Calculated properties

At the rev-vdW-DF2 level, SiH3CH3 adsorbed on silicon-terminated C54-TiSi2(111) after deposition of 8.8 at./nm² of silicon (1.36 nm² cell) shows a net atoms-in-molecules (AIM) charge of the adsorbate of -0.03 e, a work function shift upon adsorption of -0.09 eV and an ω_max of the adsorbate (harmonic) of 3023 cm⁻¹.

At the rev-vdW-DF2 level, Hf(HBr)N on the Hf/N-terminated (100) surface of HfN shows a net atoms-in-molecules (AIM) charge of the adsorbate of -0.50 e, an adsorption-induced work function change at a coverage of one adsorbate per 1.03 nm² of 0.59 eV and an ω_max of the adsorbate (harmonic) of 1469 cm⁻¹.

At the rev-vdW-DF2 level, AlCl3 on the Al/Co-terminated (110) surface of CoAl at an initial Cl coverage of 6.6 atoms nm⁻² (0.91 nm² cell) (remark: the layer rearranges into a higher form than its reference, and a lower one may exist; an adsorbed state may be short-lived) shows a net atoms-in-molecules (AIM) charge of the adsorbate of -0.29 e, a work function shift upon adsorption of 0.54 eV and an ω_max of the adsorbate (harmonic) of 493 cm⁻¹.

At the rev-vdW-DF2 level, NiCl on the Ni/Si-terminated (111) surface of NiSi at an initial I coverage of 5.2 atoms nm⁻² (1.16 nm² cell) (remark: the layer rearranges into a higher form than its reference, and a lower one may exist) shows a net atoms-in-molecules (AIM) charge of the adsorbate of -0.73 e, a work function shift upon adsorption of -0.07 eV and an ω_max of the adsorbate (harmonic) of 281 cm⁻¹.

According to rev-vdW-DF2, CO-precovered Rh(211) (5.6 CO per nm²) with adsorbed CO2 (1.07 nm² cell) has a net atoms-in-molecules (AIM) charge of the adsorbate of -0.01 e, a work function shift upon adsorption of -0.06 eV and an ω_max of the adsorbate (harmonic) of 2339 cm⁻¹.

At the rev-vdW-DF2 level, adsorbed atomic H on Al-terminated Al3Ta(110) precovered with 6.5 × 10¹⁴ I atoms/cm² (1.4 nm² cell) (remark: the surface itself rearranges; the layer rearranges into a lower form than its reference) shows a net atoms-in-molecules (AIM) charge of the adsorbate of -0.69 e, a work function shift upon adsorption of -0.05 eV and an ω_max of the adsorbate (harmonic) of 1605 cm⁻¹.

According to rev-vdW-DF2, CH3CH2OH adsorbed on Ru(0001) precovered with 9.8 O per nm² (1.02 nm² cell) has a net atoms-in-molecules (AIM) charge of the adsorbate of 0.13 e, a work function shift upon adsorption of -1.07 eV and an ω_max of the adsorbate (harmonic) of 3499 cm⁻¹.

According to rev-vdW-DF2, Al(acac)Cl adsorbed on Al-terminated NiAl(100) (acac: acetylacetonate) has a net atoms-in-molecules (AIM) charge of the adsorbate of -2.41 e, an adsorption-induced work function change at a coverage of one adsorbate per 1.0 nm² of 0.07 eV and an ω_max of the adsorbate (harmonic) of 3039 cm⁻¹.